| compound | symmetry | case | method | remark | CBM depth below vacuum [eV] |
|---|---|---|---|---|---|
| MnCaCl6 | - | neutral Ca vacancy defect in a sheet, simulation box of 32 atoms | DFT-HSE06 | - | 7.8 |
| SrBa2S3(10-10) surface | P-3m1, no. 164 | t_film = 15.2 Å | DFT-PBEsol | - | 2.3 |
| Al2In3P3As2(100) surface | Imm2, no. 44 | t_film = 8.2 Å | WC | - | 3.9 |
| FrCuO2 | Cmcm | (100) surface, 13.7 Å film | DFT-PBEsol | - | 3.0 |
| AlTaN2(11-20) surface | P3m1, no. 156 | t_film = 9.3 Å | HSEsol | doubtful | 3.0 |
| KHS | R3m | (11-20) surface, 7.4 Å film | mBEEF | - | 1.6 |
| ScNa3F6(001) surface | P21/c, no. 14 | t_film = 16.2 Å | DFT (LDA) | - | 1.5 |
| MgCaSb2(100) surface | Pmmn, no. 59 | t_film = 4.4 Å | r²SCAN+D3(BJ) | - | 3.9 |
| SnLiBr3(11-20) surface | R3c, no. 161 | t_film = 3.6 Å | DFT-PBEsol | - | 3.0 |
| Al2GaPSb2(010) surface | Cm, no. 8 | t_film = 10.5 Å | DFT-r2SCAN | - | 4.2 |
| K2LiInAs2 | Cmce | (010) surface, 7.8 Å film | TM | - | 1.3 |
| GeO2(100) surface | C2/m, no. 12 | t_film = 13.7 Å | DFT (LDA) | - | 6.2 |
| ZrTl2F6(10-10) surface | P-3m1, no. 164 | t_film = 21.0 Å | vdW-DF3-opt2 | - | 2.5 |
| PtNa2S2(100) surface | Cmc21, no. 36 | t_film = 5.3 Å | HISS | doubtful: the k-mesh, or the interpolation on it, may be too coarse | 4.7 |
| AsP | C2/m, no. 12 | atomically thin sheet, 3-layer | mBEEF | - | 4.4 |
| CdMgS2 | - | slab cut parallel to the (010) plane, ~13 Å thick, outermost Mg replaced by Zn | MS1 | - | 4.8 |